First-principles data

germanium-I | DFT (r2SCAN) | volumetric mass density: 5.275 g/cm^3 | mean distance to the closest neighbouring atom: 2.458 Å | unit-cell parameter a: 5.677 Å | mean Ge-site bond distance (CN = 4): 2.458 Å [expt.: density = 5.323 g/cm³ (cubic, 298 K), a = 5.658 Å (298 K)]
BiSbTe3, sheet, -1.5% biaxial strain in its plane | PBE+D3(BJ) | conduction band minimum below the vacuum level: 3.98 eV
hexagonal Sn₃As₄ in P6₃/m | DFT (LDA) | formation enthalpy: 0.21 eV atom⁻¹
tetragonal Hf₂Si₂SeS in P4mm | DFT-PBE | average volume per atom: 17.6 Å3/atom